{"compound": "In5GaN2Bi4", "space_group": "C2", "method": "r2SCAN", "ΔHf [eV per atom]": 0.1}
{"compound": "Ti3Co", "space_group": "Immm", "method": "r2SCAN", "mean density of states in a window of roughly ±0.2 eV centred on EF [states/eV per atom]": 1.086, "avg. Fermi velocity vF [10⁵ m/s]": 2.546}
{"compound": "Au1 Pd3", "space_group": "I4/mmm, #139", "system": "ε_biax = -2.25% in the (100) plane, all other strains zero", "method": "r2SCAN", "mean density of states in a window of roughly ±0.2 eV centred on EF [states/eV per atom]": 1.410, "avg. Fermi velocity vF [10⁵ m/s]": 2.602, "E_strain [meV atom⁻¹]": 19.04, "average in-plane normal stress (+ tensile, − compressive) [GPa]": -9.446}
{"compound": "K1 O3 Ti1", "space_group": "C2/m, #12", "method": "r²SCAN-L", "remark": "doubtful", "hole effective mass (harmonic mean over directions) [m_e]": 3.806}